{"compound": "CoPd2PtNi8B4", "space_group": "Cm", "method": "r2SCAN", "mean nearest-neighbour (NN) distance of platinum for a coordination number of 13 [Å]": 2.561, "mean nearest-neighbour (NN) distance of cobalt for a coordination number of 13 [Å]": 2.527}